Task: estimate the HSE06 result for a complex of a substitutional Ta impurity at the Hf site and a substitutional In impurity at the Hf site in baddeleyite-type HfO2 (charge -1, spin 1/2, about C1 symmetry, nucleus: O with 1 Ta at 2.02 Å and 2 Hf at 2.07 to 2.12 Å, 2.02 Å from the atom with the most spin).
Answer: principal ¹⁷O hyperfine value (smallest in size) -1.72 MHz, principal ¹⁷O hyperfine value (middle in size) 6.03 MHz, principal ¹⁷O hyperfine value (largest in size) 8.33 MHz and core-polarization part of the isotropic ¹⁷O hyperfine coupling 0.18 MHz

Q: What does HSE06 give for Si on Y's site next to Si on Y's site in cubic Y2O3 in Ia-3 (charge +1, spin 1/2, on the Y site with 6 O at a mean 2.28 Å and the Y site with 6 O at a mean 2.28 Å, about C1 symmetry, nucleus: O with 4 Y at 2.24 to 2.29 Å, 4.23 Å from the atom with the most spin) (remark: this charge is never the stable one)?
A: The principal ¹⁷O hyperfine value (smallest in size) is -12.2 MHz, the principal ¹⁷O hyperfine value (middle in size) is -12.9 MHz, the principal ¹⁷O hyperfine value (largest in size) is -22.1 MHz and the core-polarization part of the isotropic ¹⁷O hyperfine coupling is 1.88 MHz.

Task: estimate the HSE06 result for a complex of a substitutional Ti impurity at the Mg site and a substitutional Sc impurity at the Mg site in B1 MgO (charge 0, spin 3/2, about C2v symmetry, nucleus: O with 5 Mg at 2.09 to 2.12 Å and 1 Sc at 2.22 Å, 4.59 Å from the atom with the most spin, mean of 2 alike).
Answer: principal ¹⁷O hyperfine value (smallest in size) 0.43 MHz, principal ¹⁷O hyperfine value (middle in size) 0.49 MHz, principal ¹⁷O hyperfine value (largest in size) -0.58 MHz and core-polarization part of the isotropic ¹⁷O hyperfine coupling 0.22 MHz

Q: What does HSE06 give for Mg on Zr's site next to Ta on Zr's site in monoclinic ZrO2 in P21/c (charge 0, spin 1/2, about C1 symmetry, nucleus: O with 3 Zr at 2.06 to 2.22 Å, 2.64 Å from the atom with the most spin) (remark: this charge is never the stable one)?
A: The principal ¹⁷O hyperfine value (smallest in size) is -3.62 MHz, the principal ¹⁷O hyperfine value (middle in size) is -4.05 MHz, the principal ¹⁷O hyperfine value (largest in size) is -35.8 MHz and the core-polarization part of the isotropic ¹⁷O hyperfine coupling is 8.91 MHz.